{"formula": "InGa2N3", "sg": "Cmc21", "xc": "WC", "remark": "doubtful: it includes the strain energy of another functional's geometry", "E_form [eV/atom]": -0.52}
{"formula": "PtBi2", "sg": "I4/mmm, no. 139", "xc": "PET-MAD-S 1.6 (machine-learned potential)", "remark": "without LO-TO splitting", "highest optical phonon frequency at Γ [cm^-1]": 98}
{"formula": "(110) Ta surface", "sg": "Im-3m, no. 229", "case": "t_film = 21.1 Å", "xc": "PBE", "density of states N(E) averaged over approximately EF ± 0.2 eV [states/eV per atom]": 1.333}
{"formula": "HfSi5N8", "sg": "I-4, no. 82", "case": "neutral vacancy on the nitrogen sublattice (next to 3 Si), 28 atoms/cell", "xc": "LDA", "remark": "doubtful: the moment doesn't fit the electron count, so bands are partly filled on this k-mesh", "net spin magnetisation per cell [Bohr magnetons]": 0.537, "largest single-site spin moment (m_max) [Bohr magnetons]": 0.092}
{"formula": "Ta2NbC3", "sg": "I4/mmm", "xc": "PBEsol", "E_form [eV/atom]": -0.66}
{"formula": "Hf3SSe2Te3", "sg": "P3m1, no. 156", "case": "neutral vacancy on the selenium sublattice (site 1 of 2), 36 atoms/cell", "xc": "rev-vdW-DF2", "density of states N(E) averaged over approximately EF ± 0.4 eV [states/eV per atom]": 0.363}
{"formula": "Mo4Se5S3", "sg": "Cm, no. 8", "case": "neutral vacancy on the selenium sublattice (site 2 of 5), 24 atoms/cell", "xc": "revPBE", "calculated widest band gap in the vicinity of the Fermi level [eV]": 0.220, "calculated electronic gap between occupied and empty levels [eV]": 0.220}
{"formula": "Mg2CdHgI8", "sg": "Pm, no. 6", "xc": "PBE+D3", "harmonic average of the effective mass of holes over crystal directions [m_e]": 1.180}